r²SCAN+rVV10 predicts that K2Sc2PaS6 (C2/m) has a hole mass 2° off the a-axis of 15 m₀ and a hole mass along the b-axis of 26 m₀.
DFT-r2SCAN predicts that VFeB4 (P6/mmm) has a colour parameter L* of 81, a CIELAB a* of 1, a yellowness (b*) of 7 and a C* value in CIELAB color space of 7.
r²SCAN+rVV10 gives Sr2SiS4 (Ama2) an energy separation ΔE to the next valence band of 0.06 eV.
DFT-r2SCAN predicts that tetragonal Ir4Sc5Si10 (P4/mbm, #127) has a modulus of rigidity of 65.0 GPa, a Young's modulus of elasticity of 171 GPa, a Poisson coefficient of 0.31, a mass density of 6.80 g cm⁻³, a bulk modulus under hydrostatic loading of 152 GPa and a universal anisotropic index of 0.75.
DFT-r2SCAN gives trigonal AgIn2Sn (P-3m1, #164) a N(EF) of 0.43 per eV per atom.
DFT-r2SCAN gives Hf2Co2Al (Immm) a compression modulus of 158 GPa.
DFT-r2SCAN predicts that orthorhombic Ac2Al3Si (Pmm2, #25) has a spectral reflectance R(λ) at 450 nm of 48 %, a spectral reflectance R(λ) at 550 nm of 47 %, a spectral reflectance R(λ) at 633 nm of 52 % and a spectral reflectance R(λ) at 650 nm of 52 %.
r²SCAN+rVV10 predicts that monoclinic CaS4TlV (P21/m, #11) has an effective mass of electrons of 1.50 m₀.
r²SCAN+rVV10 gives CsRbZnI4 (P21/m) a Bader partial charge averaged over Cs sites of 0.84 e, a Bader partial charge averaged over Rb sites of 0.84 e, a Bader partial charge averaged over Zn sites of 0.79 e and a Bader partial charge averaged over I sites of -0.62 e.
r²SCAN+rVV10 gives monoclinic Fr3O2Tl (P21/m, #11) a volume per atom of 33.1 A^3/atom.
DFT-r2SCAN gives the 119Sn Mössbauer spectrum of orthorhombic Rh5Sc6Sn (Immm, #71) a tin isomer shift referenced to SnO2 or CaSnO3 of 1.91 mm/s, a Sn quadrupole splitting of -0.09 mm/s, a principal EFG component Vzz at the Sn site of 1.03 ×10²¹ V/m² and an electric field gradient asymmetry η at the tin nucleus of 0.57.
DFT-r2SCAN gives monoclinic MnO8Pa2Zn (C2, #5) a Bader partial charge averaged over Zn sites of 1.40 e, a Bader partial charge averaged over Mn sites of 1.99 e, a Bader partial charge averaged over Pa sites of 3.01 e and a Bader partial charge averaged over O sites of -1.18 e.
DFT-r2SCAN gives tetragonal Mo5V4Zr (P4/mmm, #123) a volume per atom of 15.1 A^3/atom.
r²SCAN+rVV10 predicts that monoclinic BiSe4Y5 (C2/m, #12) has an intraband plasma frequency of 4.09 eV, an rms band velocity at the Fermi level of 5.80 ×10⁵ m/s, a ρ·λ of 18.1 ×10⁻¹⁶ Ω m², a lowest plasma frequency ωp of 3.49 eV, a maximum plasma frequency of 4.61 eV and a ρλ product along the best axis of 14.9 ×10⁻¹⁶ Ω m².
DFT-r2SCAN predicts that orthorhombic LaRhSi2 (Pnma, #62) has a volume per atom of 19.1 A^3/atom.
DFT-r2SCAN gives Ca3ZnAl3Ge2 (P-62m) an Al quadrupolar coupling constant CQ (absolute value) of 1.52 MHz, a highest-frequency Al NQR line of 0.428 MHz, a principal EFG component Vzz at the Ge site of -13.3 ×10²¹ V/m², an electric field gradient asymmetry η at the germanium nucleus of 0.00, a Ge quadrupolar coupling constant CQ (absolute value) of 63.0 MHz and a highest-frequency Ge NQR line of 10.5 MHz.
DFT-r2SCAN predicts that orthorhombic Mo5Ta (Cmmm, #65) has a compression modulus of 262 GPa.
r²SCAN+U+rVV10 gives monoclinic Cl4F2Rb2V (C2/m, #12) a formation energy from the elements of -2.26 eV/atom.
DFT-r2SCAN gives orthorhombic Al4O7Sr (Pmn21, #31) a Pugh's ductility index (B/G) of 1.27, a longitudinal wave velocity of 5.29 km s⁻¹, a transverse sound velocity of 3.28 km s⁻¹, an average acoustic velocity of 3.61 km s⁻¹, a Debye temperature θD of 454 K and a minimum lattice thermal conductivity of 1.2 W/mK.
DFT-r2SCAN predicts that cubic CoGeMgRu (F-43m, #216) has a total magnetic moment per atom of 0.00 μB per atom.
DFT-r2SCAN gives MgTaB4 (P6/mmm) a spectral width of the hyperbolic regime of 0.00 eV and an avg. Im ε_inter for λ from 800 to 2500 nm of 6.4.
DFT-r2SCAN gives Pr2Pt2In (P4/mbm) a 5d-projected electron count per Pr site in the occupied bands of 2.1, a centre of gravity of the occupied Pr 5d states with respect to the Fermi energy of -2.75 eV, a 5d-projected electron count per Pt site in the occupied bands of 9.0, a centre of gravity of the occupied Pt 5d states with respect to the Fermi energy of -3.20 eV, a 5s-projected electron count per In site in the occupied bands of 1.3 and a centre of gravity of the occupied In 5s states with respect to the Fermi energy of -5.54 eV.
DFT-r2SCAN gives MgNi4As2 (P42/mnm) a Ni quadrupolar coupling constant CQ (absolute value) of 6.30 MHz, a highest-frequency Ni NQR line of 3.21 MHz, a principal EFG component Vzz at the As site of 5.58 ×10²¹ V/m², an electric field gradient asymmetry η at the arsenic nucleus of 0.48, an As quadrupolar coupling constant CQ (absolute value) of 41.9 MHz and a highest-frequency As NQR line of 21.8 MHz.
DFT-r2SCAN predicts that V2CrPd8 (C2/m) has a total magnetic moment per atom of 0.02 μB per atom.